When the (100) surface of MnAl3As4 [P-43m] is calculated with r2SCAN, the E_surf is 0.82 J/m^2.
When the (0001) face of Nd6O7Se2 [P-3m1] is calculated with r2SCAN, the E_surf is 0.98 J/m^2.